Cd2As3I in C2/c; r2SCAN+rVV10; E(VB) − E(VB−1): 0.44 eV